Computed values

LaCuAg (space group C2/m) was studied in DFT (r2SCAN), where its mean Bader charge (La) equals 1.39 e, its mean Bader charge (Cu) equals -0.62 e and its mean Bader charge (Ag) equals -0.77 e.
PdSiS (space group Pca2<sub>1</sub>) was studied in DFT (r2SCAN), where its mean Bader charge (Pd) equals -0.44 e, its mean Bader charge (Si) equals 1.36 e and its mean Bader charge (S) equals -0.91 e.
Na<sub>2</sub>YScTe<sub>4</sub> (space group P2/m) was studied in r2SCAN+rVV10, where its mean Bader charge (Na) equals 0.85 e, its mean Bader charge (Y) equals 1.87 e, its mean Bader charge (Sc) equals 1.73 e and its mean Bader charge (Te) equals -1.32 e.
La2Pt5Ga4 (space group Fmmm) was studied in DFT (r2SCAN), where its mean Bader charge (La) equals 1.68 e, its mean Bader charge (Pt) equals -1.04 e and its mean Bader charge (Ga) equals 0.46 e.